Computed values

ScMg<sub>2</sub>Zn (114) surface in No. 139
functional: r2SCAN
workfunction: 3.78 eV

ZrTa5C6 in C2/m, (10-1) surface
functional: r2SCAN
workfunction: 3.42 eV

MoNiB<sub>2</sub> (001) surface in No. 62, spin polarisation off
functional: r2SCAN
workfunction: 4.95 eV

Zr<sub>3</sub>Ag<sub>4</sub>Zn<sub>2</sub> (110) surface in No. 66
functional: r²SCAN+rVV10
workfunction: 4.54 eV